{"compound": "Ti2ZrN3", "space_group": "#139", "system": "W substitutional on Ti, 1 of 10 replaced", "method": "PBE", "substitutional energy [eV]": 3.36}
{"compound": "GaPdLiCl6", "space_group": "#163", "system": "Ge substitutional on Ga, 1 of 4 replaced", "method": "vdW-DF", "remark": "doubtful: it includes the strain energy of another functional's geometry", "substitutional energy [eV]": 1.05}
{"compound": "Pb2Li7", "space_group": "#65", "system": "Cd substitutional on Pb (next to 13 Li and 1 Pb), 1 of 8 replaced", "method": "PET-MAD-S 1.6 (machine-learned potential)", "substitutional energy [eV]": 0.83}
{"compound": "cuprostibite (Cu2Sb)", "system": "Pd substitutional on Cu (12-fold site), 1 of 16 replaced", "method": "PET-OMat-S (machine-learned potential)", "substitutional energy [eV]": -0.78}
{"compound": "Co", "space_group": "Fm-3m", "system": "Nb substituting for Co, 1 in 27", "method": "MACE-MPA-0 (machine-learned potential)", "substitutional energy [eV]": 0.39}
{"compound": "Sb2Se2Te", "space_group": "#166", "system": "Sn substitutional on Sb, (0001) biaxial strain ε∥ = +3% (ordered-cell indexing), 1 of 14 sublattice sites", "method": "SevenNet-l3i5 (machine-learned potential)", "remark": "doubtful: it includes the strain energy of another functional's geometry", "substitutional energy [eV]": -0.36}
{"compound": "zinc-blende AlP", "system": "Pb substitutional on Al, 1 of 16 replaced", "method": "r2SCAN", "remark": "doubtful: it includes the strain energy of another functional's geometry", "substitutional energy [eV]": 2.86}
{"compound": "Sc3InN4", "space_group": "Pmmm", "system": "O substituting for N (site 3 of 5), 1 in 16", "method": "SCAN", "remark": "doubtful: it includes the strain energy of another functional's geometry", "substitutional energy [eV]": -2.75}
{"compound": "NiO", "space_group": "#166", "system": "Fe substitutional on Ni, 1 of 14 replaced", "method": "PBE", "remark": "doubtful", "substitutional energy [eV]": -0.42}
{"compound": "Al2GaInO6", "space_group": "#146", "system": "Zn substitutional on Ga, 1 of 4 replaced", "method": "PET-OMat-S (machine-learned potential)", "substitutional energy [eV]": 2.10}
{"compound": "In3As2Sb", "space_group": "#119", "system": "Sn substitutional on Sb, 1 of 5 replaced", "method": "r2SCAN", "substitutional energy [eV]": 1.09}
{"compound": "TiHfN", "space_group": "#65", "system": "Nb substitutional on Hf, 1 of 8 replaced", "method": "PBEsol", "substitutional energy [eV]": 0.53}